{"formula": "non-crystalline Ni48Al12N40", "case": "melt-quenched, ferromagnetic initial moments", "xc": "LDA on PBEsol geometries", "remark": "some light atoms bonded to each other; partly a metal with trapped N2 molecules; its elements have begun to separate, so it may depend on the cell's size; not fully relaxed; a learned potential made the glass", "mean site moment size [Bohr magnetons]": 0.00, "maximum local moment size [Bohr magnetons]": 0.00}
{"formula": "AlNi", "sg": "Pm-3m", "case": "random distribution of V on the Al sublattice, 6% of Al sites or 2.8 defects per 100 total sites, initial magnetic moments parallel", "xc": "PBEsol", "magnetic moment magnitude averaged over atoms [Bohr magnetons]": 0.01, "maximum magnitude of the on-site magnetic moment [Bohr magnetons]": 0.70}